We ran HSE12s+SOC on the (001) surface plane of orthorhombic CuTaGe in Pnma, no. 62 (11.1 Å thick layer) and found that its electronic density of states near the Fermi level (within about 0.2 eV) is 0.356 states/eV per atom.
We ran r2SCAN on a neutral vacancy on the lanthanum sublattice (V_{La}) in tetragonal AuPd₃La₂As₄ in P-4m2, no. 115 (30 atoms/cell) and found that its electronic density of states near the Fermi level (within about 0.4 eV) is 0.378 states/eV per atom.
We ran HISS on monoclinic CoLaN₃ in C2/m, no. 12 and found that its computed Eg is 1.53 eV.
When a neutral vacancy on the germanium sublattice (V_{Ge}) (5-fold site) in tetragonal Pt₂YGe₂ in P4/nmm, no. 129 (30-atom simulation cell, with respect to the elemental phases) is calculated with PET-OMat-S (machine-learned potential), the formation energy E_f is 2.11 eV.
When a palladium-on-copper substitution (Pd_{Cu}) (6-fold site) in hexagonal Cu₅Sc in P6/mmm, no. 191 (10% Pd-doped) is calculated with r2SCAN, the electronic density of states near the Fermi level (within about 0.4 eV) is 0.502 states/eV per atom.
When a vanadium-on-manganese substitution in tetragonal Ni₉CoMn₂ in P4/mmm, no. 123 (substituted fraction x = 1/8) is calculated with PBEsol, the electronic density of states near the Fermi level (within about 0.4 eV) is 1.134 states/eV per atom, the near-EF spin polarization is -28.29 %, the net spin magnetization integrated over the cell is 48.61 Bohr magnetons and the maximum site-projected spin moment is 3.269 Bohr magnetons.
We ran PBEsol on the (0001) surface plane of trigonal In₃Rh₂ in P-3m1, no. 164 (21.9 Å thick layer) and found that its E_vac − EF is 4.30 eV.
When an aluminum-on-magnesium substitution (Al_{Mg}) in trigonal Ni₂LaMgP₂ in P-3m1, no. 164 (substituted fraction x = 1/4) is calculated with MACE-MPA-0 (machine-learned potential), the ΔE_sub is 0.14 eV.
When a tantalum-on-aluminum substitution (Ta_{Al}) (site 2 of 2) in D022 Al₃V (substituted fraction x = 1/27) is calculated with r2SCAN-L, the ΔE_sub is 1.62 eV.
When the (100) surface of Ga2STe2 in Imm2 (6.2 Å film) is calculated with LDA (remark: doubtful: it includes the strain energy of another functional's geometry), the surface energy is 0.48 J/m^2.
When monoclinic Zn₃Hg₂SeTe₄ in Cm, no. 8 is calculated with LDA, the computed E_gap (HOMO-LUMO) is 0.000 eV.
When a (100)-oriented slab of In₃Zr (ca. 11 Å thick, outermost indium exchanged for magnesium) is calculated with PBEsol, the E_vac − EF is 3.82 eV.